Calculated properties

r2SCAN predicts that W diffusing along the (11-21)[1-100] STGB of hcp Ru (remark: this method missed its lab check) has a segregation energy relative to the most stable site in bulk Ru (negative = favourable) of -0.17 eV.